formula & theory & breaking Hf-N bond distance at the TS [Å] & imaginary frequency of the transition state (magnitude, rigid slab) [cm⁻¹] & q$_{ads}$(TS), net Bader charge [e] & zero-point vibrational energy correction to the forward reaction barrier [eV] \\
\hline
reaction Hf(cyclo[CCHCHCHCH])(NH)* → Hf(cyclo[CCHCHCHCH])* + NH* on Hf/N-terminated HfN(100) & rev-vdW-DF2 & 3.28 & 43 & -1.14 & -0.01 \\